When the reaction Cu(dmap)2(g) + [Al(N(CH3)2)3]2(g) + 3 H2(g) → CuAl2(s) + Hdmap(g) + CH3N(CH3)CH2C(CH3)O(g) + 6 HN(CH3)2(g) (Hdmap: 1-dimethylamino-2-propanol, dmap: 1-dimethylamino-2-propoxide) is calculated with ωB97M(2) with measured sublimation enthalpies and rev-vdW-DF2's formation energy of the solid (remark: the same calculation in ωB97M-V missed its lab check), the enthalpy of reaction at 298 K is 3.12 eV.

When Ga/V-codoped ZrO₂ in the antipolar Pbca phase, 6.25 cation% Ga and 6.25 cation% V (stress-free, one quasi-random Zr28Ga2V2O64 cell) is calculated with r2SCAN+rVV10 (remark: not checked against measurements), the energy difference from the monoclinic phase, E − E_monoclinic is 43.7 meV per formula unit.

When a bilayer of BiTeI (Te-Bi-I from the bottom) on BiTeI (I-Bi-Te from the bottom) in AcB CaB stacking (sites lettered from the bottom, anions in capitals) is calculated with r2SCAN+rVV10 (remark: not checked against measurements), the d_int (distance between the layers' facing atomic planes) is 3.216 Å, the potential step ΔV (upper minus lower vacuum) is -37.6 mV, the rigid-layer shear mode frequency is 12.7 cm^-1, the rigid-layer compressional mode frequency is 21.3 cm^-1, the atom-averaged electrostatic potential of the upper layer minus that of the lower layer is -37.4 mV and the electron transfer from the bottom layer to the top layer is 1.29 ×10¹² cm⁻².

We ran r2SCAN on HSE06 geometries on a Ta-for-Hf substitution neighboring a C-for-O substitution in monoclinic HfO₂ (charge +2, spin 1/2, on the O site with 3 Hf at a mean 2.08 Å, about C1 symmetry, nucleus: O with 1 Ta at 2.01 Å and 2 Hf at 2.11 to 2.20 Å, 2.6 Å from the atom with the most spin) and found that its ¹⁷O CQ is -1.84 MHz and its local spin population from Voronoi analysis is 0.059 electrons.

We ran harmonic transition-state theory on optB88-vdW//rev-vdW-DF2 on the HfSi(210) surface reaction SiCl₃N(CH₃)₂* → SiCl₂N(CH₃)₂* + Cl* (Si-terminated slab, cell edges b < c < a) (remark: the same calculation in rev-vdW-DF2 missed its lab check on barriers) and found that its log10 kf(200 °C) in s⁻¹ is 10.8, its log10 kf(300 °C) in s⁻¹ is 11.0, its log10 kf(400 °C) in s⁻¹ is 11.2, its log10 of the reverse rate constant in s⁻¹ at 300 °C, per site at unit coverages is -7.2 and its log₁₀ of the surface reaction probability per collision from the gas phase at 300 °C is 0.0.

We ran DD-RSH-CAM on a Be-for-C substitution in Si₂CN₄ [Aea2, No. 41] (remark: this charge state isn't settled) and found that its shortest Be–N bond length, q = +4 is 1.74 Å, its off-center displacement of Be (charge state +4) is 3.54 Å, its shortest Be–N bond length, q = +3 is 1.68 Å, its off-center displacement of Be (charge state +3) is 3.11 Å, its shortest Be–N bond length, q = 0 is 1.46 Å and its off-center displacement of Be (charge state 0) is 0.27 Å.

When an ordered alloy with Se on 1 of 16 Si sites in Si [Fd-3m, No. 227] (neutral Si15Se cell of symmetry R3m) is calculated with DFT-r2SCAN (remark: a metastable form, as the cell has a lower one with no load; good to about 1 Å³), the (V_alloy − V_host) per Se atom is 3.3 Å^3.

When an Al atom (bonded to 4 N at 1.85 to 2.13 Å; 2.0 Å from the defect's centre; 3.3 Å into the Al0.25Ga0.75N from the interface at the Ga face (0001) of GaN) at interstitial H (charge +1; 5.3 Å into the Al0.25Ga0.75N from the interface at the Ga face (0001) of GaN) in a stack of pseudomorphic Al0.25Ga0.75N on GaN(0001) is calculated with PBEsol ΔSCF on HSE06 geometries (remark: atoms' shifts narrowly missed their lab check; one small model of the interface; the alloy is an ordered stand-in; the frozen core made Al's shifts 12% off in test molecules), the Al 2p BE shift vs. the same atom without the defect is 0.88 eV, the ΔEB^initial(Al 2p) vs. the same atom without the defect is 0.94 eV and the final-state relaxation contribution to the Al 2p BE shift vs. the same atom with no defect is -0.06 eV.

When the band of the umbrella of CH3 bonded to C (one mode per cell) at the reacting site after the step O-MoCl4* + BEt3 → O-MoEtCl3* + BEt2Cl (earlier: MoCl5 binds at O-H and loses Cl as HCl) on α-cristobalite SiO2(101) with 4.9 single silanols per nm² (1.6 nm² cell) is calculated with r2SCAN+rVV10 (remark: such values missed their lab check in r2SCAN+rVV10; the product may have lower forms), the harmonic frequency ω is 1368 cm^-1 and the harmonic wavenumber ν̃ of the deuterated analogue (D instead of H) is 1030 cm^-1.

When an O atom (neighbours Ga at 1.83 Å (which has 4 O), In at 2.07 Å (4 O), In at 2.13 Å (6 O)) in a-In-Ga-O (cation ratio In:Ga = 1:2) (defect-free, quenched sample 1, 1 eV broadening, energy scale calibrated to ZnO's measured peak) is calculated with LAK with a full core hole on r2SCAN geometries (remark: such values missed their lab check; a learned potential made the glass), the O K-edge absorption onset at a cross section of 0.25 Mb is 532.17 eV, the intensity-weighted mean energy of the O K-edge absorption (528–548 eV) is 538.25 eV, the O K-edge XANES peak energy (peak 1 of 2) is 533.7 eV and the absorption peak position E_peak at the O K edge (peak 2 of 2) is 536.6 eV.

When oxygen vacancy in amorphous mixed In–Sc oxide, metal ratio In:Sc = 5:1 (mean over sites, Fermi level at the conduction band minimum, against ½O2) is calculated with HSE06 (relaxed in HSE06) (remark: a learned potential made the glass; not checked against measurements; at some sites another trap is over 1 eV lower), the formation energy in charge state 0 is 3.58 eV.

When a Rh-for-W substitution in WO₃ [P2₁/c, No. 14] is calculated with r2SCAN with HSE06 band edges (remark: a further charge may be stable), the maximum stable charge state is 3 e and the lowest value of q among the stable charge states is -3 e.

When a Zn atom (bonded to 4 O; 3.86 Å from the defect) at interstitial H (charge -1; as a hydroxyl; nearest metals Ga at 2.2 Å, Ga at 2.5 Å, Zn at 2.6 Å, Zn at 2.6 Å and Zn at 2.9 Å) in a-Ga-Zn-O (cation ratio Ga:Zn = 1:5) is calculated with HSE06 on r2SCAN geometries (remark: such values missed their lab check; a learned potential made the glass; it may ionize in a larger cell; metals trap two of the electrons, and in HSE06 such forms are almost never as stable as charge +1), the nuclear quadrupole coupling constant C_Q of ⁶⁷Zn is 23.4 MHz.

When NF₃ on hydroxylated wurtzite-phase ZnO(0001) carrying 5.6 μ-OH groups per nm² (coverage 0.92 per nm², intact) is calculated with ωB97M-V//r2SCAN+rVV10 (remark: not checked against measurements; the slab has an unscreened polarization field; at best metastable, as a reacted form is lower in r2SCAN+rVV10), the electronic adsorption energy ΔE_ads, exothermic negative is -0.28 eV.

When the AlCl₄* → AlCl₃* + Cl* step on a η2-CuAl(001) slab with Al/Cu termination, Miller indices referred to axes b < c < a is calculated with harmonic transition-state theory on r2SCAN+rVV10//rev-vdW-DF2 (remark: the same calculation in rev-vdW-DF2 missed its lab check on barriers), the log10 kf(200 °C) in s⁻¹ is 12.1, the log10 kf(300 °C) in s⁻¹ is 12.2, the log10 kf(400 °C) in s⁻¹ is 12.3 and the log10 of the reverse rate constant in s⁻¹ at 300 °C, per site at unit coverages is 8.4.

We ran rev-vdW-DF2 on the dissociation of adsorbed CH₃CH(CH₃)OH to adsorbed CH₃CH(CH₂)OH and H on Ru(0001) with 2.5 preadsorbed acetylacetonate ligands per nm² (1.59 nm² cell, acac: acetylacetonate) (remark: this method missed its lab check on clean surfaces' barriers; the clean surface's cell may differ in width) and found that its ETS(covered) − ETS(clean), both relative to the gas phase is 0.38 eV.

When an F atom (bonded to Si and Ti of the surface) of reacted SF4 (split into S (on Si and Ti), 3 × F (on Ti) and F (on Si and Ti)) on clean (001)-oriented C54 TiSi₂ surface (coverage 0.64 per nm²) is calculated with PBEsol ΔSCF on r2SCAN+rVV10 geometries (remark: its lab check passed, but had no case like this; the thin slab distorts; the surface is metastable, as it has a lower form; other products may be lower), the F 1s BE (vs. EF, one-point calibration to experiment) is 685.17 eV.

When a Ga atom (bonded to 4 O; to 5 O without the defect; 3.93 Å from the defect) at an O vacancy with one H 2.3 Å away (charge -1; as H on metal; the missing O was bonded to 3 In and 1 Ga; the metals nearest to the vacant site are In at 1.9 Å, In at 1.9 Å, Ga at 2.1 Å, In at 2.6 Å and Ga at 3.6 Å) in amorphous InGaZnO4 is calculated with HSE06 on r2SCAN geometries (remark: such values missed their lab check; a learned potential made the glass; it may ionize in a larger cell; metals trap two of the electrons, and in HSE06 such forms are almost never as stable as charge +1), the gallium-71 quadrupolar coupling C_Q is 20.1 MHz.

When an Ir-for-Al substitution in sapphire (Al₂O₃) (charge +2, spin 1, about C1 symmetry, nucleus: O with 3 Al at 1.88 to 2.04 Å and 1 Ir at 1.95 Å, 1.95 Å from the atom with the most spin) is calculated with PBEsol on HSE06 geometries (remark: the sign means little, as η is near 1), the ¹⁷O CQ is -4.86 MHz.

We ran optB86b-vdW on a HfSSe (S-Hf-Se from the bottom) on ZrS₂ bilayer sliding from AbC AbC to AbC BcA stacking (sites lettered from the bottom, anions in capitals, strained to a common lattice) (remark: not checked against measurements; sensitive to the choice of valence shells) and found that its interlayer binding energy in AbC AbC stacking is 21.88 meV/Å², its Eb for sliding from AbC AbC stacking is 29.25 meV per unit cell, its sliding barrier per unit area out of AbC AbC stacking is 2.519 meV/Å², its ΔE_slide out of AbC BcA stacking is 2.89 meV per unit cell and its maximum restoring shear stress for interlayer sliding away from AbC AbC stacking is 464 MPa.

When Hf₀.₅Zr₀.₅O₂:Sr (Pca2₁, 3.12% cation-site substitution, 1.56% of O sites vacant for charge balance) ((111) film at +2% biaxial strain, one quasi-random Zr16Hf15SrO63 cell, lowest unconstrained path found for polarization reversal in 32 formula units) is calculated with HSE06 on r2SCAN+rVV10 geometries, the theoretical electronic band gap (at the transition state) is 5.63 eV.

We ran r2SCAN molecular dynamics on one impact of a neutral 25 eV Ar atom on β-Si₃N₄(0001) surface with 6.0 NH₂/nm² and 6.0 NH/nm² (incident along the normal, on a line that passes 1.55 Å from H 0.1 Å above the top and 0.40 Å from H 0.8 Å below the top, slab at 0 K, depths below the host's highest atom, negative above it) (remark: one trajectory, not a mean) and found that its distance between the projectile and the closest atom at time 1.2 fs is 2.99 Å, its distance between the projectile and the closest atom at time 7.1 fs is 2.46 Å, its distance between the projectile and the closest atom at time 13 fs is 2.04 Å, its distance between the projectile and the closest atom at time 19 fs is 1.73 Å, its distance between the projectile and the closest atom at time 26 fs is 1.78 Å and its distance between the projectile and the closest atom at time 28.7 fs is 1.75 Å.

When pyridine adsorbed on clean GaSb(110) (coverage 0.63 per nm², intact) is calculated with r2SCAN+rVV10, the distortion energy of the surface on adsorption is 0.18 eV, the adsorbate strain energy (distortion/interaction analysis) is 0.03 eV, the interaction energy between the distorted adsorbate and distorted surface is -1.53 eV and the ΔEc,nl on adsorption (nonlocal dispersion term) is -0.32 eV.

When initially bare Co(0001), after adsorbing 6.3 Cl per nm² (0.63 nm² cell) is calculated with r2SCAN+rVV10 (remark: this method missed its lab check on level shifts), the electronic work function is 5.13 eV and the ΔWF vs. unmodified surface is 0.06 eV.